| Compound | Space group | Case | Method | Result |
|---|---|---|---|---|
| PdP2S6 | C2 | sheet, 2 layers | HSE06+D3 | cleavage energy Ecl 0.23 J/m2 |
| TiCoPdGa | #216 | - | r2SCAN+rVV10 | D(E) averaged from about 0.4 eV below to about 0.4 eV above EF 0.356 states/eV per atom; near-EF spin polarization 33.84 %; highest spin magnetic moment among all atomic sites 1.638 μ_B |